r2SCAN+U gives NiTi$_2$O$_5$ in Cmcm a one-dimensional r.m.s. amplitude of vibration of nickel atoms at 0 K of 0.040 Å, a one-dimensional r.m.s. amplitude of vibration of titanium atoms at 0 K of 0.039 Å and a one-dimensional r.m.s. amplitude of vibration of oxygen atoms at 0 K of 0.056 Å.

r²SCAN gives perovskite YRuO$_3$ a one-dimensional r.m.s. amplitude of vibration of yttrium atoms at 0 K of 0.036 Å, a one-dimensional r.m.s. amplitude of vibration of ruthenium atoms at 0 K of 0.030 Å and a one-dimensional r.m.s. amplitude of vibration of oxygen atoms at 0 K of 0.054 Å.

r²SCAN predicts that NaBaP$_3$O$_9$ in P2$_1$2$_1$2$_1$ has a one-dimensional r.m.s. amplitude of vibration of sodium atoms at 0 K of 0.069 Å, a one-dimensional r.m.s. amplitude of vibration of barium atoms at 0 K of 0.039 Å, a one-dimensional r.m.s. amplitude of vibration of phosphorus atoms at 0 K of 0.045 Å and a one-dimensional r.m.s. amplitude of vibration of oxygen atoms at 0 K of 0.062 Å.

r²SCAN gives Ba2VN3 in Cmce a one-dimensional r.m.s. amplitude of vibration of barium atoms at 0 K of 0.038 Å, a one-dimensional r.m.s. amplitude of vibration of vanadium atoms at 0 K of 0.037 Å and a one-dimensional r.m.s. amplitude of vibration of nitrogen atoms at 0 K of 0.064 Å.

r²SCAN gives Ba$_2$YVO$_6$ in Fm$\bar{3}$m a one-dimensional r.m.s. amplitude of vibration of barium atoms at 0 K of 0.037 Å, a one-dimensional r.m.s. amplitude of vibration of yttrium atoms at 0 K of 0.034 Å, a one-dimensional r.m.s. amplitude of vibration of vanadium atoms at 0 K of 0.038 Å and a one-dimensional r.m.s. amplitude of vibration of oxygen atoms at 0 K of 0.062 Å.

r2SCAN+U gives Mg$_6$CoMnO$_8$ in P4/mmm a one-dimensional r.m.s. amplitude of vibration of magnesium atoms at 0 K of 0.048 Å, a one-dimensional r.m.s. amplitude of vibration of cobalt atoms at 0 K of 0.038 Å, a one-dimensional r.m.s. amplitude of vibration of manganese atoms at 0 K of 0.039 Å and a one-dimensional r.m.s. amplitude of vibration of oxygen atoms at 0 K of 0.052 Å.

r²SCAN gives half-Heusler LuNiBi a one-dimensional r.m.s. amplitude of vibration of lutetium atoms at 0 K of 0.032 Å, a one-dimensional r.m.s. amplitude of vibration of nickel atoms at 0 K of 0.043 Å and a one-dimensional r.m.s. amplitude of vibration of bismuth atoms at 0 K of 0.030 Å.

r2SCAN+rVV10 gives Bi$_2$Se$_2$S in R3m a one-dimensional r.m.s. amplitude of vibration of bismuth atoms at 0 K of 0.037 Å, a one-dimensional r.m.s. amplitude of vibration of selenium atoms at 0 K of 0.044 Å and a one-dimensional r.m.s. amplitude of vibration of sulfur atoms at 0 K of 0.056 Å.

r2SCAN+U predicts that SrFeF$_5$ in C2/c has a one-dimensional r.m.s. amplitude of vibration of strontium atoms at 0 K of 0.041 Å, a one-dimensional r.m.s. amplitude of vibration of iron atoms at 0 K of 0.041 Å and a one-dimensional r.m.s. amplitude of vibration of fluorine atoms at 0 K of 0.074 Å.

r²SCAN gives CaB$_4$S$_7$ in Pmn2$_1$ a one-dimensional r.m.s. amplitude of vibration of calcium atoms at 0 K of 0.067 Å, a one-dimensional r.m.s. amplitude of vibration of boron atoms at 0 K of 0.057 Å and a one-dimensional r.m.s. amplitude of vibration of sulfur atoms at 0 K of 0.047 Å.

r²SCAN predicts that Li$_8$CeO$_6$ in R$\bar{3}$ has a one-dimensional r.m.s. amplitude of vibration of lithium atoms at 0 K of 0.084 Å, a one-dimensional r.m.s. amplitude of vibration of cerium atoms at 0 K of 0.031 Å and a one-dimensional r.m.s. amplitude of vibration of oxygen atoms at 0 K of 0.060 Å.

r2SCAN+rVV10 gives ZnIr$_2$Te$_4$ in Fd$\bar{3}$m a one-dimensional r.m.s. amplitude of vibration of zinc atoms at 0 K of 0.047 Å, a one-dimensional r.m.s. amplitude of vibration of iridium atoms at 0 K of 0.028 Å and a one-dimensional r.m.s. amplitude of vibration of tellurium atoms at 0 K of 0.033 Å.

r2SCAN+rVV10 predicts that 4H-tin disulfide in P6$_3$mc has a one-dimensional r.m.s. amplitude of vibration of tin atoms at 0 K of 0.039 Å and a one-dimensional r.m.s. amplitude of vibration of sulfur atoms at 0 K of 0.051 Å.

r2SCAN+rVV10 gives Zn$_2$GeTe$_4$ in I$\bar{4}$2m a one-dimensional r.m.s. amplitude of vibration of zinc atoms at 0 K of 0.050 Å, a one-dimensional r.m.s. amplitude of vibration of germanium atoms at 0 K of 0.044 Å and a one-dimensional r.m.s. amplitude of vibration of tellurium atoms at 0 K of 0.041 Å.

r2SCAN+rVV10 predicts that indium monosulfide in R3m has a one-dimensional r.m.s. amplitude of vibration of indium atoms at 0 K of 0.043 Å and a one-dimensional r.m.s. amplitude of vibration of sulfur atoms at 0 K of 0.053 Å.

r2SCAN+rVV10 predicts that Bi$_2$GeSe$_4$ in R3m has a one-dimensional r.m.s. amplitude of vibration of bismuth atoms at 0 K of 0.037 Å, a one-dimensional r.m.s. amplitude of vibration of germanium atoms at 0 K of 0.050 Å and a one-dimensional r.m.s. amplitude of vibration of selenium atoms at 0 K of 0.046 Å.

r²SCAN gives CaMg$_2$Ti$_2$O$_7$ in Cmc2$_1$ a one-dimensional r.m.s. amplitude of vibration of calcium atoms at 0 K of 0.047 Å, a one-dimensional r.m.s. amplitude of vibration of magnesium atoms at 0 K of 0.052 Å, a one-dimensional r.m.s. amplitude of vibration of titanium atoms at 0 K of 0.040 Å and a one-dimensional r.m.s. amplitude of vibration of oxygen atoms at 0 K of 0.055 Å.

r²SCAN gives KCaBe2(BO3)2F in P-31c a one-dimensional r.m.s. amplitude of vibration of potassium atoms at 0 K of 0.055 Å, a one-dimensional r.m.s. amplitude of vibration of calcium atoms at 0 K of 0.048 Å, a one-dimensional r.m.s. amplitude of vibration of beryllium atoms at 0 K of 0.060 Å, a one-dimensional r.m.s. amplitude of vibration of boron atoms at 0 K of 0.052 Å, a one-dimensional r.m.s. amplitude of vibration of oxygen atoms at 0 K of 0.057 Å and a one-dimensional r.m.s. amplitude of vibration of fluorine atoms at 0 K of 0.064 Å.

r²SCAN gives Li$_4$Be$_3$(PO$_4$)$_3$Br in P$\bar{4}$3n a one-dimensional r.m.s. amplitude of vibration of lithium atoms at 0 K of 0.085 Å, a one-dimensional r.m.s. amplitude of vibration of beryllium atoms at 0 K of 0.059 Å, a one-dimensional r.m.s. amplitude of vibration of phosphorus atoms at 0 K of 0.039 Å, a one-dimensional r.m.s. amplitude of vibration of oxygen atoms at 0 K of 0.055 Å and a one-dimensional r.m.s. amplitude of vibration of bromine atoms at 0 K of 0.052 Å.

r2SCAN+rVV10 predicts that Ba6SbP3 in P21/m has a one-dimensional r.m.s. amplitude of vibration of barium atoms at 0 K of 0.043 Å, a one-dimensional r.m.s. amplitude of vibration of antimony atoms at 0 K of 0.044 Å and a one-dimensional r.m.s. amplitude of vibration of phosphorus atoms at 0 K of 0.060 Å.

r²SCAN predicts that CuZn$_2$(PO$_4$)$_2$ in P$\bar{1}$ has a one-dimensional r.m.s. amplitude of vibration of copper atoms at 0 K of 0.042 Å, a one-dimensional r.m.s. amplitude of vibration of zinc atoms at 0 K of 0.043 Å, a one-dimensional r.m.s. amplitude of vibration of phosphorus atoms at 0 K of 0.039 Å and a one-dimensional r.m.s. amplitude of vibration of oxygen atoms at 0 K of 0.056 Å.

r²SCAN predicts that LiZn(SO4)F in Pnma has a one-dimensional r.m.s. amplitude of vibration of lithium atoms at 0 K of 0.093 Å, a one-dimensional r.m.s. amplitude of vibration of zinc atoms at 0 K of 0.045 Å, a one-dimensional r.m.s. amplitude of vibration of sulfur atoms at 0 K of 0.042 Å, a one-dimensional r.m.s. amplitude of vibration of oxygen atoms at 0 K of 0.063 Å and a one-dimensional r.m.s. amplitude of vibration of fluorine atoms at 0 K of 0.062 Å.

r2SCAN+U gives SrMnSi$_2$O$_6$ in C2/c a one-dimensional r.m.s. amplitude of vibration of strontium atoms at 0 K of 0.041 Å, a one-dimensional r.m.s. amplitude of vibration of manganese atoms at 0 K of 0.043 Å, a one-dimensional r.m.s. amplitude of vibration of silicon atoms at 0 K of 0.041 Å and a one-dimensional r.m.s. amplitude of vibration of oxygen atoms at 0 K of 0.056 Å.

r2SCAN+rVV10 predicts that Ag$_2$AlTe$_3$ in Cc has a one-dimensional r.m.s. amplitude of vibration of silver atoms at 0 K of 0.052 Å, a one-dimensional r.m.s. amplitude of vibration of aluminum atoms at 0 K of 0.058 Å and a one-dimensional r.m.s. amplitude of vibration of tellurium atoms at 0 K of 0.044 Å.

r²SCAN predicts that Mg$_2$SnGeN$_4$ in Pmn2$_1$ has a one-dimensional r.m.s. amplitude of vibration of magnesium atoms at 0 K of 0.049 Å, a one-dimensional r.m.s. amplitude of vibration of tin atoms at 0 K of 0.031 Å, a one-dimensional r.m.s. amplitude of vibration of germanium atoms at 0 K of 0.033 Å and a one-dimensional r.m.s. amplitude of vibration of nitrogen atoms at 0 K of 0.051 Å.

r²SCAN predicts that NiBe in Pm-3m has a one-dimensional r.m.s. amplitude of vibration of nickel atoms at 0 K of 0.038 Å and a one-dimensional r.m.s. amplitude of vibration of beryllium atoms at 0 K of 0.064 Å.

r²SCAN gives HfTeO$_5$ in C2/c a one-dimensional r.m.s. amplitude of vibration of hafnium atoms at 0 K of 0.027 Å, a one-dimensional r.m.s. amplitude of vibration of tellurium atoms at 0 K of 0.026 Å and a one-dimensional r.m.s. amplitude of vibration of oxygen atoms at 0 K of 0.057 Å.

r²SCAN gives BaEu$_2$ZnO$_5$ in Pnma a one-dimensional r.m.s. amplitude of vibration of barium atoms at 0 K of 0.039 Å, a one-dimensional r.m.s. amplitude of vibration of europium atoms at 0 K of 0.030 Å, a one-dimensional r.m.s. amplitude of vibration of zinc atoms at 0 K of 0.040 Å and a one-dimensional r.m.s. amplitude of vibration of oxygen atoms at 0 K of 0.062 Å.

r²SCAN gives CaPdF$_6$ in R$\bar{3}$ a one-dimensional r.m.s. amplitude of vibration of calcium atoms at 0 K of 0.054 Å, a one-dimensional r.m.s. amplitude of vibration of palladium atoms at 0 K of 0.038 Å and a one-dimensional r.m.s. amplitude of vibration of fluorine atoms at 0 K of 0.070 Å.

r2SCAN+rVV10 gives NaHoSe2 in R-3m a one-dimensional r.m.s. amplitude of vibration of sodium atoms at 0 K of 0.072 Å, a one-dimensional r.m.s. amplitude of vibration of holmium atoms at 0 K of 0.035 Å and a one-dimensional r.m.s. amplitude of vibration of selenium atoms at 0 K of 0.042 Å.

r²SCAN predicts that NiAs-type cobalt(II) selenide in P6$_3$/mmc has a one-dimensional r.m.s. amplitude of vibration of cobalt atoms at 0 K of 0.045 Å and a one-dimensional r.m.s. amplitude of vibration of selenium atoms at 0 K of 0.042 Å.

r²SCAN gives Li$_4$Ta$_3$NbO$_{12}$ in R3 a one-dimensional r.m.s. amplitude of vibration of lithium atoms at 0 K of 0.089 Å, a one-dimensional r.m.s. amplitude of vibration of tantalum atoms at 0 K of 0.027 Å, a one-dimensional r.m.s. amplitude of vibration of niobium atoms at 0 K of 0.032 Å and a one-dimensional r.m.s. amplitude of vibration of oxygen atoms at 0 K of 0.055 Å.